1. bare (111) surface of Cu2O, ordered monolayer of the phosphonic acid C4H11O3P (R-PO(OH)2 → RPO3H* + H*, R = butyl, H* on a surface anion): BEEF-vdW on rev-vdW-DF2 geometries (remark: this kind of calculation missed its lab check; a non-stoichiometric surface may be more stable; at one density or more, not every molecule is bonded to the surface; at one density or more, protons moved, so the layer isn't quite the equation's product; at one density or more, includes a rearrangement of the surface) grafting density σ with the lower energy per molecule (tested at 3.23 and 4.84) 3.23 molecules/nm²
2. bare monoclinic HfO2(-111), ordered monolayer of the amine C10H6F17N (R-NH2 → RNH2*, R = 1H,1H,2H,2H-perfluorodecyl): rev-vdW-DF2 (remark: this kind of calculation missed its lab check) grafting density σ with the lower energy per molecule (tested at 2.29 and 3.44) 2.29 molecules/nm²
3. bare α-Al2O3(0001), ordered monolayer of the carboxylic acid C13H26O2 (R-COOH → RCOO* + H*, R = dodecyl, H* on a surface anion): optB88-vdW on rev-vdW-DF2 geometries (remark: this kind of calculation missed its lab check) molecular areal density of lowest energy per molecule (candidates 2.56, 3.41 and 5.11) 3.41 molecules/nm²
4. Cu(111) (clean surface), ordered monolayer of the phosphonic acid C8H19O3P (R-PO(OH)2 → RPO3H* + ½ H2, R = octyl): optB88-vdW on rev-vdW-DF2 geometries (remark: this kind of calculation missed its lab check) molecular areal density of lowest energy per molecule (candidates 3.64, 4.55 and 5.21) 4.55 molecules/nm²
5. pristine anatase TiO2(101), ordered monolayer of the carboxylic acid C13H10O2 (R-COOH → RCOO* + H*, R = biphenyl-4-yl, H* on a surface anion): rev-vdW-DF2 (remark: this kind of calculation missed its lab check; at one density or more, protons moved, so the layer isn't quite the equation's product) molecular areal density of lowest energy per molecule (candidates 2.58, 3.45 and 5.17) 3.45 molecules/nm²
6. Ru(0001) (clean surface), ordered monolayer of the phosphonic acid C8H19O3P (R-PO(OH)2 → RPO3H* + ½ H2, R = octyl): rev-vdW-DF2 (remark: this kind of calculation missed its lab check) molecular areal density of lowest energy per molecule (candidates 3.17, 3.97 and 4.54) 4.54 molecules/nm²